{"compound": "CoPd2Ni3GeSi5", "space_group": "Pmm2, #25", "method": "MACE-MPA-0 (machine-learned potential)", "bulk modulus B0 [GPa]": 152}
{"compound": "strontium tin telluride (SrSn2Te3)", "space_group": "P-3m1, #164", "method": "GGA-PBEsol", "hole effective mass mh* harmonically averaged over directions [m_0]": 0.167, "G_VRH [GPa]": 25.16, "Young's modulus E in the Hill approximation [GPa]": 63.11, "stiffness matrix element C11 [GPa]": 73.61, "stiffness matrix element C12 [GPa]": 18.98}
{"compound": "thallium ytterbium oxide (TlYbO2)", "space_group": "R-3m, #166", "method": "r2SCAN meta-GGA", "remark": "doubtful", "hole effective mass mh* harmonically averaged over directions [m_0]": 0.600}
{"compound": "Y-Ta-Nb-Sn compound Y2TaNbSn2", "space_group": "P-4m2, #115", "system": "+1.5% [110]/[001] shear strain", "method": "GGA-PBEsol", "calculated band gap [eV]": 0.0}